## OsAl2 (space group I4/mmm)
r²SCAN results
ΔH_f: -0.63 eV per atom